C in Fd-3m, Al on C's site / r2SCAN with HSE06 band edges (remark: this method missed its lab check) / most positive stable charge state 1 e / lowest stable charge state -1 e
an extra Bi atom in amorphous Al2O3, charge +1, mean over cells / DD-PBE0 on r2SCAN geometries (remark: not checked against measurements; a learned potential made the glass; a lower path may be missing) / E_m (10 Å, from lowest-energy site) 4.59 eV
amorphous Mo60Si15N25, melt-quenched / r2SCAN on PBEsol geometries (remark: a learned potential made the glass) / estimated proportion of the projected density of states (PDOS) at E_F due to Mo 94 % / estimated proportion of the projected density of states (PDOS) at E_F due to Si 2 % / estimated proportion of the projected density of states (PDOS) at E_F due to N 4 %
pristine (010) facet of Pnma NiSi (smallest lattice constant b), surface Ni atom (bonded to H and 5 Si, and to Ge of the adsorbate; 0.2 Å above the adsorbate-free surface's top heavy atom) beside reacted GeH4 (split into GeH3 (on Ni and Si) and H (on Si)), adsorbed at an areal density of 0.89/nm² / RPBE ΔSCF on r2SCAN+rVV10 geometries (remark: its lab check passed, but had no case like this; the thin slab distorts; the surface is metastable, as it has a lower form; its calibration, in a metal, may not carry over; other products may be lower) / Ni 2p3/2 XPS peak position on a Fermi-referenced binding-energy scale calibrated with one measured line 853.09 eV
β-MgPd3, r2SCAN-relaxed structure / r2SCAN with spin–orbit coupling + Boltzmann transport with a constant mean free path (remark: not checked against measurements) / transverse orbital magnetoresistance Δρ/ρ at Bλ = 100 T nm (averaged over three axes) 1.9 % / transverse orbital magnetoresistance Δρ/ρ at Bλ = 1000 T nm (averaged over three axes) 44 % / three-axis-averaged longitudinal orbital magnetoresistance at Bλ = 100 T·nm 0.48 % / three-axis-averaged longitudinal orbital magnetoresistance at Bλ = 1000 T·nm 11 %
gas-phase reaction [Mg(NMe2)2]2 → 2 Mg(NMe2)2 / a collision-limit estimate on PBE0-D3(BJ) (remark: not checked against measurements) / maximum possible log10 k∞ at 200 °C, k∞ in s⁻¹ -9.4 / maximum possible log10 k∞ at 300 °C, k∞ in s⁻¹ -4.4 / maximum possible log10 k∞ at 400 °C, k∞ in s⁻¹ -0.9
Mo/Mo(110), single adatom at a close-packed step with alternating Mo and W edge atoms / PBEsol (remark: the same calculation in r2SCAN+rVV10 missed its lab check on metal adatoms; the added element's arrangement is assumed) / E_ads at the step foot (vs. free atom, negative = bound) -6.646 eV
cubic NiAl (nickel monoaluminide) in Pm-3m, #221, suspended (110)-oriented film, 1.82 nm in thickness,, slab of 9 atomic layers, ordered H adlayer (8.6 atoms/nm²) on the top surface, 300 K, transport along [1-10] / PBEsol on rescaled r2SCAN geometries (remark: not checked against measurements) / ballistic-limit G/W 17.3 G₀/nm / ballistic Landauer conductance per cross-sectional area G/A 0.735 ×10¹⁵ S/m² / conductance per unit cross section relative to bulk in the ballistic limit 0.713 / σ/σ_bulk (same constant τ) 0.572 / fraction of the adsorbate-free film's ballistic conductance along the same lattice direction 0.812
zinc-blende aluminum arsenide, interstitial phosphorus (P(i)), at the global minimum of its migration energy profile / HSE06 (remark: not checked against measurements) / minimum principal component of the elastic dipole tensor, charge state -1, Fermi level at the valence band maximum (positive for expansion) 1.6 eV / second-largest principal value of the elastic dipole tensor P_ij at q = -1 with the Fermi level at the valence band edge (positive sign for expansion) 10.8 eV / P_max(q = -1, E_F = E_VBM), largest eigenvalue of the elastic dipole tensor (positive = expansion) 14.3 eV
O2 molecule at an interstitial site in amorphous InGaZnO with an In:Ga:Zn ratio of 1:2:1, void-adjacent site where it sits as triplet O2 in charge state 0, neither O bonded to a metal / HSE06 (remark: a learned potential made the glass; not checked against measurements, and a related check on crystals missed; one site in one model) / effective correlation energy U 0.36 eV
clean (0001) facet of Ru, reaction SiMe2(tBu)(NMe2) → SiMe2(tBu)* + NMe2* (SiMe2(tBu)(NMe2) = (tert-butyl)(dimethylamino)dimethylsilane), 1.01 nm² slab cell, gas phase at 10 Pa / transition-state theory on optB88-vdW//r2SCAN+rVV10 (remark: r2SCAN+rVV10 missed its lab check on sticking probabilities; a lower path may exist; crowded by its periodic images; with estimated vibrations) / log10 of the site-normalised net rate (s⁻¹) at 150 °C, parallel reactions not considered -6.3 / log10 of the site-normalised net rate (s⁻¹) at 250 °C, parallel reactions not considered -5.7 / log10 of the site-normalised net rate (s⁻¹) at 350 °C, parallel reactions not considered -5.3 / log10 of the site-normalised net rate (s⁻¹) at 450 °C, parallel reactions not considered -5.0
Mo3P in I-42m / optB88-vdW//rev-vdW-DF2 (remark: not checked against measurements) / ΔE_f (from solid Mo and black phosphorus) -0.31 eV per atom
hydrogenated amorphous silicon carbonitride (SiCN:H) with 21% H (modelled as Si46N32C26H28), one NO molecule, at one cell's lowest site, centred 2.41 Å from the nearest atom of the undisturbed glass, closest contact O to H 2.35 Å, at rest / r2SCAN+rVV10 (remark: the glass is a bond-switching model; the search can miss sites where the gas takes an electron or reacts; for the intact gas, which may also react with the glass) / net charge of the molecule from Bader analysis -0.08 e / retained fraction of the free molecule's spin moment, m/m_free 0.97 / guest molecule bond length 1.171 Å / Δr_max of the host atoms 0.09 Å / host strain energy 0.02 eV
tetragonal Ge1 Pt3 in I4/mcm, #140, r2SCAN-relaxed structure / PBEsol (remark: the lattice has imaginary phonons at 295 K in one or more functionals) / areal ballistic conductance for transport normal to the (001) plane 0.122 ×10¹⁵ S/m² / areal ballistic conductance for transport normal to the (100) plane 0.143 ×10¹⁵ S/m² / areal ballistic conductance for transport normal to the (110) plane 0.136 ×10¹⁵ S/m² / areal ballistic conductance for transport normal to the (101) plane 0.141 ×10¹⁵ S/m² / areal ballistic conductance for transport normal to the (111) plane 0.139 ×10¹⁵ S/m²
amorphous In-Ga-Zn oxide (In:Ga:Zn = 2:1:1), In atom (bonded to 5 O; 3.54 Å from the defect) at an O vacancy holding two H (charge 0; as two H on metals; the missing O was bonded to 4 In; nearest metals In at 1.9 Å, In at 2.4 Å, In at 2.6 Å, In at 3.5 Å and In at 3.6 Å) / LAK on r2SCAN geometries (remark: such values missed their lab check, which had only other elements; a learned potential made the glass; includes a lasting rearrangement of the glass) / nuclear quadrupole interaction constant C_Q(¹¹⁵In) -237 MHz
alpha-quartz germanium dioxide in P3121, #152, tin on the germanium site (Sn(Ge)) / DD-RSH-CAM / emission linewidth at room temperature for electron capture by the +1 charge state 0.85 eV
cubic strontium titanate, interstitial silicon (Si(i)) / r2SCAN with HSE06 band edges + a hydrogenic model with r2SCAN's band mass (remark: a lower state may be missing; the host's gap is unsure) / (+4/+3) defect level above the top of the valence band 3.31 eV / (+4/+3) defect level below the bottom of the conduction band 0.02 eV / (+3/+2) defect level above the top of the valence band 3.32 eV / (+3/+2) defect level below the bottom of the conduction band 0.01 eV / (+2/+1) defect level above the top of the valence band 3.33 eV / (+2/+1) defect level below the bottom of the conduction band 0.00 eV
polar orthorhombic (Pca21) Hf0.5Zr0.5O2 with Mg on 3.12% of the cation sites and compensating vacancies on 1.56% of the O sites, (111) film at 0% biaxial strain, one quasi-random Zr16Hf15MgO63 cell, uniform polarization reversal with oxygen crossing the cation planes, through Pbcm / r2SCAN (remark: the same calculation in r2SCAN+rVV10 missed its lab check; real films switch at far lower fields) / E_c,int from the path's maximum slope, forward direction 16.7 MV/cm / E_c,int from the path's maximum slope, backward direction 16.3 MV/cm
fluorinated α-Al2O3(0001), θ(F) = 10.2 nm⁻², reaction Al* + 3 F* + Hacac(g) → Al vacancy + AlF2(acac)(g) + HF(g) at a top Al atom (originally bonded to 3 F and 3 O), reconstructed surface, 1.37 nm² cell / RPBE//r2SCAN+rVV10 (remark: r2SCAN+rVV10 missed its lab check on which materials etch; the starting site has a lower form; the surface has many rebuilt forms, and lower ones may exist) / energy change of the overall reaction per etched atom 1.96 eV
reaction Mo(CO)6* → Mo(CO)5* + CO* on Si-terminated tetragonal MoSi2(112) precovered with 2.4 Cl per nm², periodic surface cell of 1.65 square nanometres / r2SCAN+rVV10//rev-vdW-DF2 (remark: the same calculation in rev-vdW-DF2 missed its lab check on clean surfaces' barriers; it binds differently on the clean surface; the clean surface's cell may differ in width) / ΔΔE_TS (covered − clean, each vs. gas phase) -0.16 eV
wurtzite GaN alloyed with Lu at 16.7% of the cation sites, (0001) thin film, in-plane biaxial strain +2%, one Ga40Lu8N48 quasirandom supercell, homogeneous ferroelectric switching along the path through the planar h-BN-like configuration / HSE06 on r2SCAN+rVV10 geometries / computed energy band gap (at the transition state) 2.62 eV
single gas-phase pair of neutral Sn and Pb atoms, lowest electronic state found, head-on collision, vs. center-of-mass energy / scalar-relativistic MP2 (remark: not checked against measurements) / r_min(E = 300 eV) 1.039 Å
MgCu2-type Al2La, r2SCAN-relaxed structure / HSE06 / ⟨v_F⟩ 4.92 ×10⁵ m/s
a-InGaO (In:Ga = 1:5), O atom (neighbours Ga at 1.83 Å (which has 3 O), Ga at 1.84 Å (4 O), In at 2.16 Å (5 O); 3.55 Å from the defect) at an O vacancy holding one H (charge 0; as H on metal; the missing O was bonded to 3 Ga; nearest metals Ga at 1.8 Å, Ga at 2.0 Å, Ga at 2.7 Å, Ga at 3.1 Å and Ga at 3.4 Å) / LAK on r2SCAN geometries (remark: a learned potential made the glass; this form is never the stable one in HSE06) / integrated s spin density within the atom's PAW sphere 0.009 electrons / spin-up minus spin-down p occupancy of the atom's PAW sphere 0.064 electrons